clean monoclinic ZrO₂(1̄11) surface, reaction Zr* + CH3SH(g) → Zr(SCH3)* + H* (on O) at a top Zr atom (originally bonded to 6 O), surface unit cell of 1.33 nm²
functional: r2SCAN+rVV10
remark: not checked against measurements
reaction energy of the ligand's uptake: -1.80 eV

CuAu-I ordered InGaAs2 (space group P-4m2), Re on Ga's site, In and Ga in alternate (001) planes (the real alloy is mostly random), charge 0, atom: Ga with 4 As at 2.48 to 2.51 Å, 4.1 Å from the defect
functional: r2SCAN ΔSCF
remark: such values missed their lab check, which had only other elements; one k-point can split like atoms by about 0.3 eV
Ga 2p binding energy shift with respect to the pristine bulk: -0.14 eV
initial-state component of the gallium 2p XPS chemical shift, referenced to the defect-free host: -0.06 eV
ΔEB(Ga 2p) due to final-state effects (vs. the pristine host): -0.08 eV

tetragonal (P42/nmc) ZrO₂:Ba with Ba at a cation-site fraction of 6.25% and compensating V_O at an O-site fraction of 3.12%, coherent with the (111) plane of the polar phase at 0% biaxial strain, in its own most stable orientation, one SQS supercell (Zr₃₀Ba₂O₆₂)
functional: DFT-PBEsol
remark: the same calculation in r2SCAN+rVV10 missed its lab check; the tetragonal cell is distorted, and is tetragonal only on average
relative energy (polar Pca2_1 film = 0): -17.1 meV per formula unit

the reaction Mo(CH2CHCH2)Cp(CO)2* + O* → MoCp(CO)2* + CH2CH(CH2)O* on Mo(110) precovered with 4.6 O per nm², 1.75 nm² cell
functional: harmonic transition-state theory on rev-vdW-DF2
remark: this method missed its lab check on clean surfaces' barriers; only an estimate, as no saddle converged; may be too fast, as any rise to the separated fragments isn't counted
log10 of the forward rate constant in site⁻¹ s⁻¹ at 200 °C and unit coverages: -6.7
log10 of the forward rate constant in site⁻¹ s⁻¹ at 300 °C and unit coverages: -3.1
log10 of the forward rate constant in site⁻¹ s⁻¹ at 400 °C and unit coverages: -0.6

the reaction Ir(MeCp)(chd)* → Ir(chd)* + (MeCp)* on Ir(211) precovered with 7.7 O per nm², 1.82 nm² cell, chd: 1,3-cyclohexadiene
functional: harmonic transition-state theory on optB88-vdW//rev-vdW-DF2
remark: the same calculation in rev-vdW-DF2 missed its lab check on clean surfaces' barriers; may be too fast, as any rise to the separated fragments isn't counted
decadic logarithm of the reactive sticking coefficient at 300 °C in the absence of blocking by the layer: 0.0

single Ag adatom on Cl-terminated Si(111) (one Cl per surface Si atom)
functional: transition-state theory on HSE06//r2SCAN+rVV10 with r2SCAN+rVV10's prefactor
remark: the same calculation in r2SCAN+rVV10 missed its lab check on barriers; the program warned about an electronic state; only a scale, as the barrier is under 3 kT
jump rate per path along the easiest diffusion direction at 400 °C: 1.4e+11 s⁻¹

antipolar Pbca-HfO₂ with 6.25% of the host cations replaced by barium and 6.25% by tungsten, stress-free, Hf₂₈Ba₂W₂O₆₄ SQS supercell, one configuration
functional: DFT (LDA)
remark: not checked against measurements
pseudocubic lattice parameter, shortest axis: 5.004 Å
second-longest pseudocubic lattice parameter: 5.050 Å
long-axis lattice parameter of the pseudocubic cell: 5.197 Å

gas-phase ligand exchange Pt(acac)2 + SiCl₄ → Pt(acac)Cl + SiCl₃OC(CH₃)(CHC(CH₃)(O)), acac: acetylacetonate
functional: transition-state theory with Eckart tunneling on r2SCAN-D4//ωB97X-D3(BJ)
remark: not checked against measurements
log10(k∞/cm³ molecule⁻¹ s⁻¹) at 100 °C: -33.2
log10(k∞/cm³ molecule⁻¹ s⁻¹) at 200 °C: -29.4
log10(k∞/cm³ molecule⁻¹ s⁻¹) at 300 °C: -26.9
log10(k∞/cm³ molecule⁻¹ s⁻¹) at 400 °C: -25.2

near-interfacial V_O in an amorphous La₂O₃/SiO₂ bilayer, both layers amorphous, site in the amorphous La₂O₃ film, 0.8 Å off interface 2, bonds to 3 lanthanum and 1 silicon
functional: hybrid DFT (HSE06)
remark: one site in one model; the defect moves or rebonds away from this site; a nearby site is lower; a lower state of another sort isn't counted; not converged with the cell's size; a lower structure may be missing; this method missed its lab check; includes rebonding
unrelaxed trap level (+2 → +1, initial-state geometry) above the valence band top of amorphous La₂O₃: 4.73 eV
unrelaxed trap level (+1 → +2, initial-state geometry) above the valence band top of amorphous La₂O₃: 2.37 eV
ΔQ (+2/+1): 22.8 amu^½ Å

β-Si₃N₄(0001) surface with 6.0 NH₂ and 6.0 NH groups per nm², surface N atom (bonded to 2 H and Si, and to Ti of the adsorbate; donating an H bond to Cl, donating an H bond to N; level with the adsorbate-free surface's top heavy atom) beside the adsorbed product of the step Hf-N-H* + TiCl4 → Hf-N-TiCl3* + HCl (earlier: HfCl4 binds at N-H and loses Cl as HCl, then NH3 replaces the grafted group's Cl with NH2, releasing HCl (three times)), surface concentration Γ = 0.67 nm⁻²
functional: HSE06 ΔSCF on r2SCAN+rVV10 geometries
remark: its lab check passed, but had no case like this; the product may have lower forms
EB(N 1s) (adsorbate-free surface E_vac = 0, calibrated to one experimental line): 401.73 eV
ΔBE(N 1s) vs. the substrate peak: 1.30 eV

initially unmodified, bare monoclinic HfO₂(1̄11) in which 6.9 O per square nanometre have each given way to 2 Br, reaction O(surface) + Br2(g) → 2 Br(surface) + 1/2 O2(g), surface unit cell of 1.31 nm²
functional: rev-vdW-DF2//r2SCAN+rVV10
remark: not checked against measurements; a rebuilt layer, which a real surface needn't reach
ΔEr averaged over coverage from 0 to this value: 1.00 eV

amorphous ternary oxide containing gallium and zinc in a mole ratio of 5 to 1, Ga atom (bonded to 4 O; 2.34 Å from the defect) at interstitial H (charge +1; as a hydroxyl; nearest metals Ga at 2.3 Å, Ga at 2.4 Å, Ga at 2.6 Å, Zn at 2.6 Å and Ga at 3.1 Å)
functional: HSE06 on r2SCAN geometries
remark: such values missed their lab check; a learned potential made the glass
⁷¹Ga quadrupolar coupling constant C_Q: 19.2 MHz

exchange reaction NiCl₂(g) + SiH₂Cl₂(g) → NiHCl(g) + SiHCl₃(g)
functional: ωB97X-D3(BJ)
entropy of reaction at 298 K and 1 bar: 11.1 J/(mol K)
ΔZPVE from reactants to products: -6.9 kJ mol⁻¹

bare AlN(10-10), band of the antisymmetric C-H stretch of CH3 bonded to N (the highest in wavenumber of 3 such; one mode per cell) at the reacting site after the step Hf(NMe2)4 → Hf(NMe2)3* + NMe2*, 0.9 nm² cell
functional: DFT-PBEsol
remark: not checked against measurements; the product may have lower forms
IR intensity per cell with the field normal to the surface: 0.0 km/mol

InGaZnO4 (space group P2/m), F on O's site next to Li on Zn's site, with its cations ordered, on the O site with 3 In + 1 Zn neighbours at a mean 2.12 Å, net spin 1 μB at charge +1 and 0 μB at charge 0, in a metastable form at charge +1
functional: HISS
remark: from an extrapolated curve; such barriers missed their lab check, and real ones can be far lower
Marcus activation energy for electron capture by the defect in charge state +1: 0.78 eV
classical activation energy for hole capture at charge 0, from the CC diagram: 0.06 eV
hole capture barrier from Marcus theory (initial charge state 0): 0.07 eV

α-quartz O₂Si (space group P3₂21, #154), nearest-neighbor v_O–Mg_Si pair, N↑ − N↓ equivalent to 0 μB at q = 0 and 1 μB at q = -1, higher-lying local minimum at q = -1
functional: hybrid DFT (HSE06)
(-/0) defect level above the top of the valence band: 5.50 eV
(-/0) defect level below the bottom of the conduction band: 2.33 eV